DFT results

| crystal | space group | system | method | remark | result |
|---|---|---|---|---|---|
| trigonal Ru2Ni | P-3m1, No. 164 | biaxially strained by +1.6% in the (0001) plane | HISS | - | calculated electronic band gap 0.00 eV |
| tetragonal CoPt2Sn | P4/mmm, No. 123 | - | r2SCAN+rVV10 | not the ground state | DOS near EF (about ±0.2 eV) 0.391 states/eV per atom; average band velocity magnitude at EF 4.772 10⁵ m/s; DOS spin polarization near EF -20.55 %; largest local magnetic moment (spin contribution) 1.899 μ_B |